Calculated properties

[a mean-field microkinetic model on rev-vdW-DF2 (worse than guessing on published processes)] thermal ALD of CuAl2 on Al/Cu-terminated θ-CuAl2(101) from [CuI]3, then Al(CH3CH(CH2)CH3)3, doses: 10 Pa for 2 s then 100 Pa for 10 s, with 5 s purges (remark: this model missed its lab check; growth may be false or begin too cold, as the functionals may put it too far downhill; growth from the precursor alone may be false; saturation is unsure, as dense layers rebuild the surface; unlimited, CVD-like growth from an endless supply of gas, off the film's composition, with solid CuI favoured; the amount may depend on the film's assumed reach; the co-reactant alone keeps depositing its own metal; growth may be false, as a reactant would probably just condense): net Al atom uptake per ALD cycle at 100 °C = 14 atoms/nm², net Cu atom uptake per ALD cycle at 100 °C = 33 atoms/nm²
[HSE06] V_Ga near the Al₂SiO₅/(0001)-oriented GaN interface, in GaN, 0.8 Å from interface 1 (GaN (0001), Ga face, against Al₂SiO₅), 3 N + 1 O neighbours (remark: one site in one model; this method missed its lab check; includes rebonding): vertical charge transition level above the GaN VBM (charge -1 → -2) = 2.65 eV, structural relaxation energy after vertical charging, q = -1 to q = -2 = 0.78 eV, vertical charge transition level above the GaN VBM (charge -2 → -1) = 1.29 eV, structural relaxation energy after vertical charging, q = -2 to q = -1 = 0.58 eV, configuration-coordinate difference ΔQ between the -1 and -2 charge states = 5.6 amu^½ Å
[r2SCAN] Sn-substituted Pca2₁ Hf₀.₅Zr₀.₅O₂, 6.25% of cation sites, polar-phase (111) in-plane lattice, ε∥ = -2%, this phase in its lowest-energy epitaxial orientation, single quasirandom Hf₁₅Zr₁₅Sn₂O₆₄ supercell (remark: not checked against measurements): calculated energy band gap (counting any defect levels) = 4.38 eV
[RPBE//rev-vdW-DF2] I adatom on Rh(111) precovered with 6.0 Cl atoms per nm², slab area 1.01 × 10⁻¹⁴ cm² per cell (remark: the same calculation in rev-vdW-DF2 missed its lab check on clean surfaces): adsorption energy ΔE_ads (exothermic negative) = -1.97 eV, adsorption energy penalty vs. the clean surface (positive = weaker binding) = 0.67 eV
[PBE0-D3(BJ)/SMD//B3LYP-D4] the aqueous cleavage of the Ge-Si bond of GeH2(OH)-SiH3 (a cluster model of SiGe) by NH2O⁻, 3 further explicit waters, etchant at 1 mol/L, an alternative to the lowest path found, direct path with no adduct (remark: this method missed its lab check; rough, as a constrained structure stands in for a saddle; ωB97M-V's barriers for Ge and SiGe are far above those from measured etch rates): ΔG‡ at 25 °C (maximum rise in G from the reactants or any prior minimum) = 93.7 kJ/mol
[PBEsol ΔSCF on r2SCAN+rVV10 geometries] hydroxylated m-HfO₂(1̄11) with terminal and bridging OH coverages of 2.3 and 2.3 nm⁻², Nb atom (bonded to 5 Cl, and to O of the surface) of intact adsorbed NbCl5, adsorbate coverage of 0.76 per nm² (remark: not checked against measurements; a bond of the surface opens; less sure, as electrons probably drifted into a level that the hole pulls down; less sure for a transition metal in a compound): Nb 3d5/2 chemical shift referenced to the niobium atom bonded to 5 Cl in the free NbCl₅ molecule = -2.02 eV
[TASK] Al vacancy near the interface of Si₃N₄ on the polar faces of Al₀.₂₅Ga₀.₇₅N, 3.9 Å into Al₀.₂₅Ga₀.₇₅N from interface 2, N-polarity (0001̄) face of Al₀.₂₅Ga₀.₇₅N touching Si₃N₄, 4 bonds to N (remark: one site in one model; a nearby site is lower; a lower state of another sort isn't counted; the same calculation in HSE06 missed its lab check): effective electron correlation energy, U_eff, of the defect in charge state -1 = 0.59 eV
[r2SCAN] Ru (P6₃/mmc, hexagonal), decohesion at a (0001) layer of tin atoms substituting for ruthenium, Sn coverage 3.95 atoms nm⁻² or 1 per 4 primitive 1×1 cells, no net cell charge, cleavage through a 2.13 Å interlayer gap (remark: this method missed its lab check; r2SCAN probably overstates the clean faces' magnetism): change in relaxed ideal work of fracture per Sn atom (energy at the new surface minus that in the bulk, negative if embrittling) = -2.29 eV, relative change in relaxed W_sep vs. the pure crystal = -25.2 %